DFT results

Sr2PtNi3Ge4 (C222), Cu substituting for Ni (4-fold site), 1 in 9 | DFT (r2SCAN) | energy of substitution 0.3 eV
Ag7Al (P4/mmm, tetragonal), Ni_Al center, substituted fraction x = 1/4 | PET-OMat-S (machine-learned potential) | energy of substitution 1.0 eV
LiNbO3-type zinc metagermanate, Se_Ge center, substituted fraction x = 1/8 | AM05 (remark: doubtful: it includes the strain energy of another functional's geometry) | energy of substitution 4.2 eV
tetragonal dizinc titanate, Ti-site vanadium, substituted fraction x = 1/4 | r2SCAN+D3(BJ) | energy of substitution 2.3 eV
caesium hexachloroniobate(V) (R-3m, rhombohedral), Sn_Nb center, substituted fraction x = 1/4 | r2SCAN+rVV10 | energy of substitution 4.1 eV
Ti3NTe (Cmcm, orthorhombic), Bi_Ti center (site 2 of 2), substituted fraction x = 1/18 | DFT-PBEsol | energy of substitution 4.2 eV
NaAgO (Cmme, orthorhombic), Co_Ag center, substituted fraction x = 1/8 | DFT (LDA) (remark: doubtful: it includes the strain energy of another functional's geometry) | energy of substitution 0.4 eV
InSbSe3, Pb substituting for In in a sheet, 1 in 4 | DFT (r2SCAN) | energy of substitution 0.8 eV
Cu6MnO8 (I4/mmm, tetragonal), Al_Cu center, substituted fraction x = 1/12 | DFT (r2SCAN) | energy of substitution -4.3 eV
Cr7Se8 (C2/m), S substituting for Se (site 1 of 3), 1 in 16 | DFT-PBEsol | energy of substitution -0.4 eV
HfTaGaC (P-3m1, trigonal), Ge_Ga center, substituted fraction x = 1/8 | DFT-PBEsol | energy of substitution -0.2 eV
cadmium indium selenide (Fmm2, orthorhombic), Sc_In center (site 2 of 2), substituted fraction x = 1/8 | hybrid DFT (HSE06) (remark: doubtful: it includes the strain energy of another functional's geometry) | energy of substitution -2.3 eV
1T-zirconium(IV) telluride (P-3m1, trigonal), Ag_Zr center, substituted fraction x = 1/9 | optB88-vdW (remark: doubtful: it includes the strain energy of another functional's geometry) | energy of substitution 3.8 eV
Ca2SnO4 (Pbam), Mo substituting for Ca, 1 in 8 | r2SCAN+D3(BJ)-ATM | energy of substitution 6.4 eV
Pt2Al3 (P-3m1, trigonal), Co_Al center (6-fold site), substituted fraction x = 1/18 | PET-OMat-S (machine-learned potential) | energy of substitution 2.2 eV
Ti5C4N (R-3m, rhombohedral), P_N center, substituted fraction x = 1/4 | DFT (r2SCAN) | energy of substitution 3.5 eV